Sr3LaTiNb3O12 (R-3m, no. 166), (41-50) face by r2SCAN meta-GGA → surface energy γ 1.4 J m-2